Simulation summary

a shorted capacitor of polar (Pca21) Hf0.5Zr0.5O2 (001) between RuAl(110) electrodes, 8 cation planes thick, ordered alloy, CsCl-type RuAl strained to fit the film, abrupt single-domain model, polarization counted from cubic fluorite, with 1/2 O removed for each outermost cation at its top interface, polarized toward the top interface; LDA on r2SCAN+rVV10 geometries (remark: not checked against measurements; includes any change in the interface's reconstruction); ΔE vs. stoichiometric interface (ref. O2, 0 K, no correction) 4.25 eV per O removed
a shorted capacitor of polar (Pca21) HfO2 (001) between W(110) electrodes, 8 cation planes thick, bcc W strained to fit the film, abrupt single-domain model, polarization counted from cubic fluorite, with 1/2 O removed for each outermost cation at its top interface, polarized toward the top interface; PBEsol on r2SCAN+rVV10 geometries (remark: not checked against measurements; includes any change in the interface's reconstruction); ΔE vs. stoichiometric interface (ref. O2, 0 K, no correction) 4.53 eV per O removed